DFT results

We ran mBEEF on Ba2FeTaO6 [P4/mmm] (P4/mmm order with 67% unlike pairs) (remark: not the ground state; doubtful: it includes the strain energy of another functional's geometry) and found that its energy relative to the P4/mmm ordering with 33% unlike pairs is -10.92 meV per atom.
We ran RPA@PBEsol on FeCoAl2 [I4/mmm] (remark: doubtful: it includes the strain energy of another functional's geometry) and found that its energy relative to the P4/mmm ordering with 33% unlike pairs is 14.11 meV per atom.
We ran r2SCAN+rVV10 on AlSr2NbO6 [P4/mmm] (P4/mmm order with 67% unlike pairs) (remark: doubtful: it includes the strain energy of another functional's geometry) and found that its energy relative to the P4/mmm ordering with 33% unlike pairs is -16.13 meV per atom.
When Zr2MnCu [P4/mmm] (P4/mmm order with 67% unlike pairs) is calculated with RPA@r2SCAN, the energy relative to the P4/mmm ordering with 33% unlike pairs is 33.61 meV per atom.